DFT results

Calculations on Co$_{i}$ in 4H-SiC with r2SCAN with HSE06 band edges (remark: a lower state may be missing; less sure for a partly filled d or f shell; a charge may not be stable; an unsure finite-size correction; the host's gap may be too narrow) yield a transition level above valence band (+3/+2) of 0.01 eV and a transition level below conduction band (+3/+2) of 3.13 eV.
With DD-r2SCAN, we obtain for the B$_{Si}$–C$_{Si}$ center in β-Si$_{3}$N$_{4}$ [P6$_{3}$/m] (lowest-energy structure taken separately for each charge) (remark: the pair may not be bound; its two charges lie on unlike sites or axes; not checked against measurements) a transition level above valence band (0/-1) of 2.00 eV, a pressure coefficient of the transition level's height above the valence band (0/-1) of -40 meV/GPa and a pressure coefficient of the transition level's depth below the conduction band (0/-1) of 54 meV/GPa.
With hybrid DFT (HSE06), we obtain for Ta$_{i}$ in 2H-MoS$_{2}$ [P6$_{3}$/mmc] (remark: a lower state may be missing; spin-orbit coupling matters here, and is left out; less sure for a partly filled d or f shell; this method missed its lab check) a transition level above valence band (+2/+1) of 1.04 eV, a transition level below conduction band (+2/+1) of 0.40 eV, a transition level above valence band (+1/-1) of 1.17 eV and a transition level below conduction band (+1/-1) of 0.28 eV.
Calculations on Gd$_{Si}$ in c-Si with r2SCAN with HSE06 band edges (remark: not converged with the cell's size; a charge may not be stable; this method missed its lab check; 4f levels left out) yield a transition level above valence band (+1/0) of 0.52 eV, a transition level below conduction band (+1/0) of 0.62 eV, a transition level above valence band (0/-1) of 0.72 eV and a transition level below conduction band (0/-1) of 0.42 eV.
With DFT (r2SCAN), we obtain for Na on Hf's site in monoclinic HfO2 [P21/c] (net spin 0 μB at charge -1 and 1 μB at charge -2) (remark: one charge is never the lowest (negative U); this method missed its lab check) a transition level above valence band (-1/-2) of 0.72 eV and a transition level below conduction band (-1/-2) of 3.86 eV.
With hybrid DFT (HSE06), we obtain for Mo on Al's site in alpha-Al2O3 [R-3c] (in its lowest form at each charge) (remark: not checked against measurements) a transition level above valence band (0/-1) of 6.68 eV, a pressure coefficient of the transition level's height above the valence band (0/-1) of 11 meV/GPa and a pressure coefficient of the transition level's depth below the conduction band (0/-1) of 40 meV/GPa.
Calculations on Rh on Zr's site in ZrO2 [Pca21] with DD-RSH-CAM (remark: less sure for a partly filled d or f shell; the carriers may be the host's own; a charge may not be stable) yield a transition level above valence band (+3/+2) of 0.46 eV and a transition level below conduction band (+3/+2) of 6.01 eV.
With hybrid DFT (HSE06), we obtain for Mn on W's site beside a vacancy of Se in free-standing monolayer 2H-WSe2 (remark: such values missed their lab check) a transition level above valence band (+1/0) of 0.16 eV, a transition level below conduction band (+1/0) of 1.92 eV, a transition level relative to the vacuum level (+1/0) of -5.32 eV, a transition level above valence band (0/-1) of 1.32 eV, a transition level below conduction band (0/-1) of 0.76 eV and a transition level relative to the vacuum level (0/-1) of -4.16 eV.
With rev-vdW-DF2, we obtain for C on S's site in free-standing monolayer WS2 (2H) under 2% biaxial tension (remark: such values missed their lab check) a transition level above valence band (0/-1) of 1.20 eV, a transition level below conduction band (0/-1) of 0.25 eV and a transition level relative to the vacuum level (0/-1) of -4.67 eV.
Calculations on the As$_{N}$–H$_{i}$ center in wurtzite GaN (total spin moment of 1 μB in the 0 charge state and 0 μB in the -1 charge state, with a metastable structure in the 0 charge state) with DFT (r2SCAN) (remark: one charge is never the lowest (negative U); this method missed its lab check) yield a transition level above valence band (0/-1) of 1.22 eV and a transition level below conduction band (0/-1) of 1.14 eV.
Calculations on Fe_Mo point defect in suspended monolayer 2H-MoTe$_{2}$ with dielectric-dependent range-separated hybrid r2SCAN (remark: the defect holds the carrier little better than the perfect sheet does; such values missed their lab check) yield a transition level above valence band (-1/-2) of 2.06 eV, a transition level below conduction band (-1/-2) of -0.15 eV and a transition level relative to the vacuum level (-1/-2) of -3.34 eV.
With DD-RSH-CAM, we obtain for Mo$_{Ge}$ in rutile GeO$_{2}$ (remark: less sure for a partly filled d or f shell; the host's gap may be too wide) a transition level above valence band (+2/+1) of 1.42 eV, a transition level below conduction band (+2/+1) of 3.81 eV, a transition level above valence band (+1/0) of 3.08 eV, a transition level below conduction band (+1/0) of 2.15 eV, a transition level above valence band (0/-1) of 4.40 eV and a transition level below conduction band (0/-1) of 0.83 eV.
Calculations on interstitial H next to interstitial H in β-Ga2O3 [C2/m] (in its lowest form at each charge) with hybrid DFT (HSE06) (remark: the pair may not be bound; not checked against measurements) yield a transition level above valence band (+2/0) of 3.87 eV, a pressure coefficient of the transition level's height above the valence band (+2/0) of 2 meV/GPa and a pressure coefficient of the transition level's depth below the conduction band (+2/0) of 45 meV/GPa.
Calculations on Sn$_{Mo}$ in 2H-MoSe$_{2}$ [P6$_{3}$/mmc] with hybrid DFT (HSE06) (remark: a charge may not be stable) yield a transition level above valence band (+1/0) of 0.01 eV and a transition level below conduction band (+1/0) of 1.40 eV.
With hybrid DFT (HSE06), we obtain for Cr on Ti's site in tetragonal BaTiO3 [P4mm] (remark: the perfect host is probably unstable at 0 K; less sure for a partly filled d or f shell; the host's gap is unsure; this method missed its lab check) a transition level above valence band (+2/+1) of 0.58 eV and a transition level below conduction band (+2/+1) of 2.79 eV.
With DFT (r2SCAN), we obtain for Y$_{Si}$ in alpha-quartz SiO$_{2}$ (total magnetic moment 2 μB for q = +1 and 1 μB for q = 0) (remark: it has rearranged away from the named sites; the same atoms are lower as another defect; this method missed its lab check) a transition level above valence band (+1/0) of 0.23 eV and a transition level below conduction band (+1/0) of 6.38 eV.
Calculations on F$_{i}$ in orthorhombic HfZrO$_{4}$ [Cmmm] with hybrid DFT (HSE06) (remark: a lower state may be missing; the guest may have taken a host atom's site; the host's gap may be too narrow; this method missed its lab check) yield a transition level above valence band (+1/-1) of 2.00 eV and a transition level below conduction band (+1/-1) of 3.32 eV.